DFT results

formula, symmetry, theory, average electron effective mass [m_0]
NaBiSn2O6, C2/m, PBE, 0.59